Computed values

1. clean α-quartz SiO2(0001) terminated with Si–O–Si bridges, reaction AlMe3 → AlMe2* + Me* (dissociative adsorption), lateral cell size 1.44 nm²: HSE06-D3(BJ)//r2SCAN+rVV10 (remark: one edge is a state of the slab's back) theoretical thin-slab band gap including surface states before the reaction 7.71 eV, highest occupied level of the slab relative to the vacuum level before the reaction -9.71 eV, vacuum-aligned lowest empty level of the slab before the surface reaction -2.00 eV
2. β-Si3N4(0001) slab covered with 6.0 Cl/nm² and 6.0 NH/nm², etch step (*N)2(*NH)SiCl + H2O(g) → (*N)(*NH)SiCl(OH) + *NH (H2O breaking the Si-N back bond (to *N)), 1.50 nm² slab model: r2SCAN+rVV10 (remark: one edge is a state of the slab's back) theoretical band gap of the thin slab before the reaction step, including surface states 4.57 eV, theoretical E_gap (thin slab, incl. surface states, products adsorbed) 4.59 eV
3. H-terminated Ge(111) (one H per surface Ge atom), etch step (*Ge)2Ge(OH)2 + H2O(g) → (*Ge)Ge(OH)3 + *GeH (H2O breaking the Ge-Ge back bond; once the site has reacted with 1 H2O), 1.25 nm² slab model: HSE06-D3(BJ)//r2SCAN+rVV10 (remark: its k-points omit Γ, so the gap may be too wide) theoretical band gap of the thin slab before the reaction step, including surface states 1.88 eV, highest occupied level of the slab relative to the vacuum level before reaction -5.02 eV, LUMO level of the slab before the etch step (E_vac = 0) -3.14 eV, theoretical E_gap (thin slab, incl. surface states, TS) 1.78 eV, theoretical E_gap (thin slab, incl. surface states, products adsorbed) 1.87 eV